We ran transition-state theory on rev-vdW-DF2//r²SCAN+rVV10 on the reaction O-H* + MoOCl4 → O-MoCl4(OH)* on model SiOCH: methylated a-SiO<sub>2</sub>, 2.8 Si-CH<sub>3</sub> nm⁻², 1.4 OH nm⁻² (A = 1.45 nm², P = 10 Pa) (remark: this method missed its lab check on sticking probabilities; one patch of a glass that a learned potential made; the slab may have a lower form; with estimated vibrations) and found that its log10 of the first-order rate constant for reaction of the adsorbed species, in s⁻¹, at 250 °C is 1.6.